V2CdBr6 (C2/m) / HSE06+D3 (remark: not the ground state) / mean spacing of the layers 6.367 Å
ordered BaHf0.5Zr0.5Sn2O7 (C2) / PBEsol / volume 15.8 Å³/atom
Ta8Sn (I4/mmm), (100) face, 14.7 Å film / r2SCAN / work function 4.06 eV
tungsten(IV) selenide, In(W) center in a sheet, 1 in 12 / r2SCAN / net spin moment of the cell 3 μB / largest spin moment on one atom 0.345 μB
InMnGaF6 (P312) / HISS / computed band gap 5.08 eV
YZrBi (I4/mmm) / SevenNet-0 (machine-learned potential) / shear modulus (Hill average) 14.64 GPa / Young's modulus (Hill average) 40.58 GPa / elastic constant C11 78.04 GPa / elastic constant C12 62.58 GPa / elastic constant C13 46.96 GPa / elastic constant C33 70.53 GPa
A15 Mo3Al (Pm-3n) / optB88-vdW / density of states within about 0.4 eV of the Fermi level 0.452 states/eV per atom
BaSbSe2F (P21/c), Na(Ba) center, 1 in 8 / HSE06+D3(BJ) / computed widest gap near the Fermi level 1.686 eV / computed gap between filled and empty levels 0.000 eV
Nb3Au (Pm-3n), neutral Nb vacancy, 32-atom cell, Au-rich / PBEsol / formation energy 1.96 eV
Sc4Zr2Al2SiC (I4/mmm) / GAM / elastic Debye temperature 524.0 K
Pd6Ni2AgSn3 (C2/m) / PBEsol (remark: doubtful: the average over energy may be far from the value at the Fermi level itself, and can even change the other way) / density of states within about 0.4 eV of the Fermi level 0.357 states/eV per atom
Nb4Sn3 (I4/mmm), neutral Nb vacancy (10-fold site), 35-atom cell / r2SCAN / mean outward shift of the defect site's first shell of neighbours 0.002 Å / largest shift of a host atom 0.166 Å